Simulation summary

compound; space group; system; lab value; theory; result
Mn3O6W; R3, #146; -; -; HSE; theoretical smallest direct band-gap energy Eg,dir 2.94 eV
trirutile CoO6Sb2; -; -; -; r²SCAN; formation energy -1.5 eV/atom
β-MoTe2; -; -; "density = 7.67 g/cm³ (β, monoclinic); MoTe2 (P63/mmc): cohesive energy = 4.05 eV per atom (heats of formation)"; r2SCAN+rVV10; "calculated density 7.46 g/cm³; E_hull (compound itself excluded from the hull) 15 meV per atom; cohesive energy of the solid 3.96 eV/atom; density of states at the Fermi energy 0.21 per eV per atom"
NiAs-type BiPt; P6_3/mmc, #194; (21-30) face; -; r²SCAN; electron work function 4.3 eV
CaNb4O6; P4/mmm, #123; -; -; HSE; theoretical Eg 0.0 eV
CuGa5O8; F-43m, #216; Pd interstitial (Pd_i); -; r²SCAN; "relaxation volume of one Pd interstitial 22.3 Å^3; change in the cell's net magnetic moment due to a single palladium interstitial 0.22 μ_B"
wolframite-type NiO4W; -; (010) face; -; r2SCAN+U+rVV10; "semi-local DFT electron affinity (EA) 3.80 eV; IE (semilocal DFT) 6.92 eV"
As2Ga2Sr; P2/m, #10; -; -; r²SCAN; average volume per atom 24 A^3/atom
NOTi2; P4/mmm, #123; -; -; r²SCAN; "calculated density 5.45 g/cm³; cohesive energy of the solid 6.49 eV/atom; density of states at the Fermi energy 0.52 per eV per atom"
CuIrLa; Imma, #74; -; -; r²SCAN; average volume per atom 18 A^3/atom
rock salt STh; -; -; band gap = 0 eV (a metal, no gap); r²SCAN; theoretical Eg 0.0 eV
Li4CoH5; I4/m; -; -; r²SCAN; bulk modulus 50 GPa
rhodarsenide (AsRh2); -; native As interstitial (As_i); -; r²SCAN; "relaxation volume of one As interstitial 36.5 Å^3; change in the cell's net magnetic moment due to a single arsenic interstitial 0.00 μ_B"
Cr2O5Ti; Cmcm, #63; -; -; HSE06 (on a learned potential's structures, which DFT didn't relax again where its forces were small, with any size correction from that potential's own relaxations, and in HSE06's lattice); HSE06-calculated migration energy Em of Cu_i along the easiest route 0.694 eV
calcite LuBO3; R-3c; -; -; r²SCAN; bulk modulus 160 GPa
CuTe2Ti; P2_1/m, #11; -; -; r²SCAN; "shear modulus of elasticity 34 GPa; tensile modulus 84 GPa"